Simulation summary

* zirconium diboride (ZrB2) in P6/mmm, hexagonal, neutral Zr vacancy: r²SCAN (remark: not checked against measurements; may not be converged with the cell's size) formation energy referenced to bulk Zr 5.22 eV
* α-Al2O3 in R-3c, Ge on Al's site next to a vacancy of O, charge -2, spin 1/2, about C1 symmetry, nucleus: Ge with 2 O at 2.13 to 2.41 Å and 2 Al at 2.34 to 2.36 Å, part of the defect and with the most spin: PBEsol on HSE06 geometries (remark: the isotropic part lacks core polarization) a_iso(⁷³Ge) -399 MHz, uniaxial part (A∥ − A_iso)/2 of the Ge-73 hyperfine tensor -25.8 MHz